First-principles data

| Compound | Symmetry | Method | Formation energy [eV/atom] |
|---|---|---|---|
| Ba<sub>4</sub>SrZnW<sub>2</sub>O<sub>12</sub> | R-3 | r2SCAN+U | -2.83 |
| TiBe<sub>2</sub>Si<sub>2</sub> | I4/mmm | PBEsol | -0.08 |